Computed values

Cu16Se3S5 [P1] was studied in PET-MAD corrected by r2SCAN, by classical dynamics, where its Ea for Cu diffusion (perfect lattice, DFT-corrected MLIP-MD) equals 0.18 eV and its log Dtr (or upper bound) for Cu in the ideal lattice at T = 600 K equals -4.97 log₁₀ of cm²/s.
Cu₃S₃Y [R3̄, No. 148] (element: Cu, temperature: 600, vacancies: 0) was studied in PET-MAD corrected by r2SCAN, by classical dynamics (remark: from a line fitted to a curved Arrhenius plot, from simulated cells that differ widely), where its Ea for Cu diffusion (perfect lattice, DFT-corrected MLIP-MD) equals 0.86 eV.
Cu₃Se₂ [Imma, No. 74] (element: Cu, temperature: 600, vacancies: 0) was studied in PET-OMat corrected by r2SCAN, by classical dynamics (remark: from a line fitted to a curved Arrhenius plot, from simulated cells that differ widely), where its Ea for Cu diffusion (perfect lattice, DFT-corrected MLIP-MD) equals 0.41 eV.
Cu₅NaS₃ [C2/c, No. 15] was studied in PET-MAD corrected by r2SCAN, by classical dynamics, where its Ea for Cu diffusion (perfect lattice, DFT-corrected MLIP-MD) equals 0.19 eV and its log Dtr (or upper bound) for Cu in the ideal lattice at T = 600 K equals -5.26 log₁₀ of cm²/s.